DFT results

Formula & Symmetry & Case & Theory & Remark & Result \\
\hline
Y$_5$InN$_6$ & P2/m & (010) biaxial strain, ε = +2.4% & evGW0@r2SCAN & - & computed band gap 1.18 eV \\
KAlSeTe & I2$_1$2$_1$2$_1$ & - & HSE & - & computed min. direct gap 3.407 eV \\
NbZn$_2$Mg & P4/mmm & - & GGA-PBEsol & - & minimum optical phonon frequency ω$_{min}$ at the Γ point (imaginary modes negative) 135.8 cm-1; phonon-limited basal-plane resistivity at 300 K 15.93 uOhm cm; c-axis electron-phonon resistivity at 300 K 10.48 uOhm cm; λ$_{ep}$ 0.181; electronic mean free path at T = 300 K 11.55 nm \\
TaNiSi & F-43m & (001) biaxial strain, ε = +1% & GGA-PBEsol & without LO-TO splitting & maximum zone-center phonon frequency (no LO-TO splitting) 315 cm-1 \\
Pd2Tl3 & P-3m1 & -2.4% biaxial strain in the (10-10) plane, other dimensions held & HSE & without LO-TO splitting & maximum zone-center phonon frequency (no LO-TO splitting) 172 cm-1 \\
SrSF & C2/m & - & HSEsol+SOC & - & polycrystalline transverse sound velocity 2.679 km s⁻¹; Θ$_D$ (elastic) 332.8 K \\
MgGeP$_2$O$_8$ & C2/m & uniaxial [001] strain of -2% & GGA-PBEsol & - & computed min. direct gap 3.500 eV \\
Li2Sr2PSb & P-6m2 & - & GGA-PBEsol & - & enthalpy of formation -0.95 eV per atom \\
CaZrN$_2$ & R-3m & 4 GPa & WC & - & minimum optical phonon frequency ω$_{min}$ at the Γ point (imaginary modes negative) 164.0 cm-1 \\
HfIn3N4 & Pm-3m & +0.8% biaxial strain in the (110) plane & SCAN+rVV10 & - & mean atomic volume 12.7 A^3/atom \\
Li2ZnBr3Cl & Cm & - & vdW-DF-cx & - & enthalpy of formation -1.50 eV per atom \\
MgSe & P42/mnm & at 1.5 GPa & PET-OMAD-S (machine-learned potential) & - & mean atomic volume 26.3 A^3/atom \\